Simulation summary

DFT-PBE predicts that TaMoN [P4/nmm] has a DOS within ~0.2 eV of E_F of 0.258 states/eV per atom. DFT-HSE06 predicts that BaTiO3 [Amm2] (-0.75% biaxial strain in the (010) plane) has a computed minimum direct band gap of 3.772 eV. Experimentally, unstrained BaTiO3 (P4mm) has a smallest direct gap of 3.05 eV (298 K, optical absorption).